Calculated properties

Ti2PtNiSi2 in R3m by DFT (LDA) → ΔEf -0.9 eV per atom
Rh7Zn in Fm-3m, No. 225 by N12 → ΔEf -0.1 eV per atom
LaCrS3 in R-3 by DFT (LDA) (remark: doubtful: it includes the strain energy of another functional's geometry) → ΔEf -1.5 eV per atom
Ag5Ge in Amm2, No. 38 by vdW-DF (remark: doubtful: it includes the strain energy of another functional's geometry) → ΔEf 0.1 eV per atom